Computed values

Within r2SCAN, the Ru–Sc antisite pair in ScRuP in P-62m, No. 189 (charge: 0) is found to have a formation energy of a pair of neighbouring anti-site defects of 3.15 eV.
Within r²SCAN+rVV10, Pt and S on each other's sites in PtS2 in R-3m (charge: 0) is found to have a formation energy of a pair of neighbouring anti-site defects of 4.08 eV.
Within r2SCAN, the Ca–Gd antisite pair in CaGd4O7 in P-1, No. 2 (charge: 0) is found to have a formation energy of a pair of neighbouring anti-site defects of 0.05 eV.
Within r2SCAN, the Ir–Te antisite pair in PdIrTeO6 in P-31c, No. 163 (charge: 0) is found to have a formation energy of a pair of neighbouring anti-site defects of 0.75 eV.
Ge and Y on each other's sites in Y6Ge3SeS2 in C2/m (charge: 0) was studied in r2SCAN, where its formation energy of a pair of neighbouring anti-site defects equals 7.55 eV.
Within r²SCAN+rVV10, the Ga–Se antisite pair in delta-GaSe (charge: 0) is found to have a formation energy of a pair of neighbouring anti-site defects of 3.86 eV.
Within r2SCAN, the In–Pd antisite pair in Y2Pd2In in P4/mbm, No. 127 (charge: 0) is found to have a formation energy of a pair of neighbouring anti-site defects of 1.46 eV.
Within r2SCAN, the Al–Nb antisite pair in monoclinic AlNbO4 in C2/m, No. 12 (charge: 0) is found to have a formation energy of a pair of neighbouring anti-site defects of 2.29 eV.
Within r²SCAN+U, the Ba–Mn antisite pair in 15R-BaMnO3 (charge: 0) (remark: ends as another defect, in which an exchanged atom lies far from the site that it was given) is found to have a formation energy of a pair of neighbouring anti-site defects of 7.58 eV.
In and Ir on each other's sites in IrIn3 in Pnma (charge: 0) was studied in r2SCAN, where its formation energy of a pair of neighbouring anti-site defects equals 2.57 eV.
The Cu–Pd antisite pair in VPd6Cu in P4/mmm, No. 123 (charge: 0) was studied in r2SCAN, where its formation energy of a pair of neighbouring anti-site defects equals 0.16 eV.
Within r2SCAN, Fe and Si on each other's sites in LaFeSi2 in Cmcm (charge: 0) is found to have a formation energy of a pair of neighbouring anti-site defects of 1.41 eV.
The Bi–Y antisite pair in YBiO2F2 in P-4m2, No. 115 (charge: 0) was studied in r2SCAN, where its formation energy of a pair of neighbouring anti-site defects equals 0.12 eV.
Within r2SCAN, the Al–Ge antisite pair in YAl2Ge2 in P-3m1, No. 164 (charge: 0) is found to have a formation energy of a pair of neighbouring anti-site defects of 1.49 eV.
The Hf–Ti antisite pair in ordered Hf0.5Ti0.5O2 in P-1, No. 2 (charge: 0) was studied in r2SCAN, where its formation energy of a pair of neighbouring anti-site defects equals 0.64 eV.
Within r²SCAN+rVV10, the Bi–S antisite pair in BiS2 in C2/m, No. 12 (charge: 0) (remark: ends as another defect, in which an exchanged atom lies far from the site that it was given) is found to have a formation energy of a pair of neighbouring anti-site defects of 2.34 eV.